Calculated properties

Compound; Space group; System; Method; Remark; Magnetic moment [Bohr magnetons per atom]
Ti5CrSe6; P-31m; -; DFT (r2SCAN); doubtful: it relaxed to a cell whose proportions differ from the given one's by over 8%; 0.07
LiOsF6; R-3; -; DFT-PBEsol; -; 0.38
MgFeNi2C; P4/mmm; uniaxial [100] strain of -1%; DFT (LDA); -; 0.00
Fe3Sn2Pb; P-6m2; -; BEEF-vdW; -; 1.14
IrCo4; R-3m; -; PBEsol+SOC; -; 1.39
Ru7Al2; P-3m1; same cell size and shape as Fe7Al2; DFT (LDA); -; 0.00
NiP2O6 (nickel metaphosphate); C2/m; same cell size and shape as NiV2O6; DFT-PBEsol; -; 0.22
GdSc5TeO12; P1; -; DFT (r2SCAN); -; 0.37